cubic MgIrPtZn (#216) by r2SCAN meta-GGA => lattice parameter a 6.112 Å, mass density 13.87 g/cm3, average nearest-neighbor distance 2.647 Å
tetragonal Sr₂IrH₅ (#107), uniaxially strained by +1.2% along [001] by HSE06 hybrid DFT => lattice parameter a 5.315 Å, cell length c 7.932 Å, mass density 5.520 g/cm3, average nearest-neighbor distance 1.935 Å, shortest center-to-vertex distance in the Ir coordination polyhedron 1.680 Å, maximum first-shell Ir–neighbour separation r_max 1.757 Å [expt.: unstrained Sr2IrH5 (fluorite-type metal lattice, Fm-3m): density = 5.46 g/cm³]